DFT results

compound	symmetry	system	functional	calculated VBM–CBM gap [eV]
CoNi3O4	P2/m	+0.75% uniaxial deformation along [100]	DFT-PBEsol	0.00